Compound	Space group	Case	Functional	Remark	Result
La3Pb7	Cmmm	(010) surface, 13.0 Å film	PBE+rVV10L	doubtful: it includes the strain energy of another functional's geometry	surface formation energy 0.79 J m-2
(010)-oriented SnGe2SeTe2 surface	#8	4.2 Å film	GGA-PBE	-	surface formation energy 0.13 J m-2
wurtzite CdS	-	Al dopant on a Cd site, under -0.8% of biaxial strain in the (0001) plane, 1 in 18	GGA-PBE	-	a-axis lattice constant 4.167 angstrom; cell parameter along the c axis 6.876 angstrom; ⟨d⟩ from the doped site to its 4 NNs 2.313 angstrom; change in cell volume per atom -0.106 %
Ti3AlN4	P3m1	-	GGA-PBE	-	electronic density of states near the Fermi level (within about 0.4 eV) 0.549 states/eV per atom
CuPt-ordered Ga2PAs	R3m	(11-20) surface, 8.0 Å film	RPBE	-	ionization potential 4.97 eV
KLaTi2O6	Amm2	Bi substituting for La, 1 in 4	r2SCAN+D3(BJ)	doubtful: the cells may differ in a second way, such as a distortion that only some of them made, so their differences needn't come from the stated change	ΔE_sub 7.01 eV
GaAlAsBi	#160	-	PET-OMat-S (machine-learned potential)	without LO-TO splitting	top zone-centre optical mode 334 cm-1
(11-20)-oriented Zr3NbC4 surface	#166	4.9 Å film	GGA-PBE	-	surface formation energy 3.24 J m-2
(010)-oriented Be3ZnO4 surface	#38	17.0 Å film	PBE+D3	-	computed direct gap E_g,dir 2.649 eV
(100)-oriented CoCuAl2 surface	#31	4.1 Å film	PET-OMat-S (machine-learned potential)	-	surface formation energy 1.37 J m-2
MnFeNi2	Pmmm	(110) surface, 8.3 Å film	WC	-	WF 4.69 eV
(100)-oriented HfO2 surface	#29	7.8 Å film	GGA-PBEsol	doubtful: the cells may differ in a second way, such as a distortion that only some of them made, so their differences needn't come from the stated change	ionization potential 7.23 eV
MnS2	#2	two-dimensional (2D) nanosheet, 2 layers	LDA	-	computed direct gap E_g,dir 0.511 eV
GeTe	-	two-dimensional (2D) nanosheet	HSE06	-	computed largest E_g near the Fermi energy 1.015 eV; computed HOMO-LUMO gap 1.015 eV
In3Ga3P5Sb	#6	-	GGA-PBE	-	avg. distance from P to its 4 NNs 2.508 angstrom
(110)-oriented Zr5CN4 surface	#139	4.6 Å film	LDA	-	electronic density of states near the Fermi level (within about 0.2 eV) 0.494 states/eV per atom